Compound & Symmetry & System & Functional & Remark & Result \\
\hline
Nb4N3 & I4/mmm & dissolved Mn, rich limits set by the pure elements or spontaneous vacancies, ignoring other compounds & PBEsol on r2SCAN geometries & the same calculation in r2SCAN missed its lab check & equilibrium activation energy of diffusion by Nb vacancies, from its most stable site (Nb-rich) 5.40 eV; equilibrium activation energy of diffusion by Nb vacancies, from its most stable site (N-rich) 3.36 eV \\
the reaction HCOOH* → HCOO* + H* on Ir(111) precovered with 1.9 (EtCp) per nm² & - & 1.61 nm² cell & harmonic transition-state theory on RPBE//rev-vdW-DF2 & any barrier to entering the layer is left out & log10 of the reaction probability per collision from the gas (300 °C, if the layer doesn't block it) -7.8 \\
bare TiO2(110) in the rutile structure & - & ordered monolayer of the thiol C11H24OS (R-SH → RS* + H*, R = 11-hydroxyundecyl, H* on a surface anion), packing density 2.61 molecules/nm², 1 per supercell & rev-vdW-DF2 & this kind of calculation missed its lab check; sensitive to the slab's thickness & monolayer thickness (from the uncoated surface's top atom to the molecules', not counting H) 7.7 Å \\
AlRu & Pm-3m, #221 & antimony atoms randomly occupying aluminum lattice sites, c = 25.0/100 per lattice site, or 50% relative to Al sites only & r2SCAN on PBEsol geometries & - & density of states at the Fermi level 0.16 states/(eV atom) \\